LiBaP (space group P63/mmc)
functional: TASK
calculated band-gap energy: 2.11 eV

Sn2Se3 (space group R-3m)
functional: vdW-DF-cx
calculated band-gap energy: 0.00 eV

Ca3LaSi8 (space group P-3m1)
functional: r2SCAN meta-GGA
calculated band-gap energy: 0.00 eV

K2HfO3 (space group Pmc21)
functional: r2SCAN0
calculated band-gap energy: 5.36 eV

K5InS4 (space group Pbca, No. 61)
functional: HSE06 hybrid DFT
calculated band-gap energy: 3.30 eV

RhTa5O10F8 (space group P-1, No. 2)
functional: HSE06 hybrid DFT
calculated band-gap energy: 3.71 eV

Tm5Mg2S8 (space group Immm, No. 71)
functional: r2SCAN meta-GGA
remark: 4f levels left out
calculated band-gap energy: 0.00 eV

Si2O(BO3)2 (space group Cm)
functional: HSE06 hybrid DFT
calculated band-gap energy: 7.41 eV

BeAlRhSe4 (space group Imma, No. 74)
functional: HSE06 hybrid DFT
calculated band-gap energy: 1.27 eV

Be7SiN6 (space group C222, No. 21)
functional: DD-RSH-CAM
calculated band-gap energy: 5.31 eV

RhIrS3 (space group Pca21, No. 29)
functional: r2SCAN+rVV10
calculated band-gap energy: 0.52 eV

BiAsO3 (space group P21/m)
functional: HSE06 hybrid DFT
calculated band-gap energy: 3.10 eV

NaCa2SbO (space group P4/mmm, No. 123)
functional: G0W0 with spin-orbit coupling
calculated band-gap energy: 1.78 eV

GaAl2P3 (space group Amm2, No. 38)
functional: HSE06 hybrid DFT
calculated band-gap energy: 2.21 eV

modified-fluorite RuO2
functional: r2SCAN meta-GGA
calculated band-gap energy: 0.00 eV
measured: RuO2 (phase not stated): band gap = 0 eV (metallic, no gap)

BaY2S4 (space group Pnma, No. 62)
functional: HSE06 hybrid DFT
calculated band-gap energy: 2.69 eV

Ce2Lu10Pt3Al2Sn7O42 (space group P-3m1, No. 164)
functional: HSE06 hybrid DFT
calculated band-gap energy: 2.06 eV

CaTi2NbIn2 (space group P4/mmm)
functional: r2SCAN meta-GGA
calculated band-gap energy: 0.00 eV

NiMoN2 (space group P63/mmc)
functional: r2SCAN meta-GGA
calculated band-gap energy: 0.07 eV

α-GeSe (space group Pnma, No. 62), spin-unpolarized
functional: r2SCAN+rVV10
calculated band-gap energy: 1.03 eV
measured: GeSe (orthorhombic, Pnma): band gap = 1.16 eV

CdIr2Se4 (space group Fd-3m, No. 227)
functional: evGW0
calculated band-gap energy: 1.52 eV

B2AsP (space group I-42d)
functional: HSE06 hybrid DFT
calculated band-gap energy: 1.86 eV

InO (space group I4/mmm, No. 139)
functional: r2SCANh
calculated band-gap energy: 1.71 eV

Tl2GeTa2O4(BO4)(AsO4) (space group P212121, No. 19)
functional: HSE06 hybrid DFT
calculated band-gap energy: 5.18 eV